compound  space group  theory  result
orthorhombic TaFeP  Pnma  HSE06 + spin-orbit coupling  intrinsic σ/τ along c at 300 K 90 ×10¹⁸ per Ω m s; intrinsic σ/τ along c at 600 K 90 ×10¹⁸ per Ω m s; intrinsic σ/τ along c at 900 K 91 ×10¹⁸ per Ω m s
B2 ZrRu  Pm-3m  r²SCAN  highest phonon energy ħω_max 35 meV